Calculated properties

We ran ωB97M-V//PBE0-D3(BJ) on the gas-phase reaction GeH3(OEt) → GeH3(OH) + C2H4 (remark: not checked against measurements) and found that its reaction enthalpy ΔHr at T = 298 K is 58.4 kJ mol⁻¹, its Gibbs free energy change of the reaction at 298 K and 1 bar is 12 kJ mol⁻¹, its Gibbs free energy change of the reaction at 500 K and 1 bar is -21 kJ mol⁻¹ and its Gibbs free energy change of the reaction at 700 K and 1 bar is -54 kJ mol⁻¹. We ran CCSD(T)//PBE0-D3(BJ) on the gas-phase reaction Al(C2H5)2I → AlH(C2H5)I + C2H4 (remark: the same calculation in ωB97M-V missed its lab check) and found that its reaction enthalpy ΔrH at T = 298 K is 121.3 kJ mol⁻¹. When S on Si's site next to interstitial O in diamond cubic Si [Fd-3m] (charge 0, Cs symmetry, local vibrational mode: the highest of 2, an asymmetric Si-O-Si stretch) is calculated with r2SCAN, the ω_harm is 926 cm⁻¹, the harmonic vibrational frequency (64-site supercell, single k-point) is 934 cm⁻¹, the harmonic LVM frequency with the defect's ¹⁶O replaced by ¹⁸O is 884 cm⁻¹ and the harmonic LVM frequency ω with one ³⁰Si instead of ²⁸Si at a distance of 1.65 Å from the defect O atom is 921 cm⁻¹. When an ordered monolayer of the carboxylic acid C7HF5O2 (R-COOH → RCOO* + ½ H2, R = pentafluorophenyl) on bare Cu(111) surface is calculated with rev-vdW-DF2 (remark: not checked against measurements; a small difference, which magnifies errors), the reaction energy per additional molecule as coverage goes from 2.60 to 3.04 nm⁻² (negative if favourable) is -1.7 eV and the reaction energy per additional molecule as coverage goes from 3.04 to 3.64 nm⁻² (negative if favourable) is -1.5 eV. We ran r²SCAN+rVV10 on the reaction H2O(g) → OH* + H* (dissociative adsorption) at two neighbouring atoms of a step's edge (bare Si and bare Si) on H-covered 4H-SiC(0001̄) with bilayer steps, apart from the reacting sites (2.62 nm² cell) (remark: not checked against measurements; a structure isn't fully relaxed; its electronic state is in doubt) and found that its reaction energy with the separated reactants as the zero of energy, to the product is -4.06 eV. We ran r²SCAN+rVV10 on a Cl atom (in Cl4Si2; bonded to Si, and to Ru of the surface; Cl-Si 2.13 Å, Cl-surface Ru 2.55 Å) of reacted Si2Cl6 (split into Cl4Si2 (on O and Ru) and 2 × Cl (on Ru)) on Ru(0001)-p(2×2)-O (θ = 1/4, hcp sites) (coverage 0.99 per nm²) (remark: other products may be lower) and found that its height along the surface normal, measured from the adsorbate-free slab's topmost heavy atom is 1.3 Å. We ran ωB97M-V//ωB97X-D3(BJ) on the IrI⁻ + O dissociation channel of electron attachment to an isolated IrOI molecule (remark: not checked against measurements; a ground state's spin is unsure; spin-contaminated) and found that its thermochemical threshold at 0 K is 2.73 eV. We ran optB88-vdW//r²SCAN+rVV10 on the reaction AlMe2(OiPr) → AlMe2* + OiPr* (AlMe2(OiPr) = isopropoxodimethylaluminium) on bare TiN(100) slab (1.16 nm² cell) (remark: r2SCAN+rVV10 missed its lab check on barriers) and found that its activation barrier from the adsorbed state is 2.01 eV and its transition-state energy relative to the separated reactants is -0.63 eV.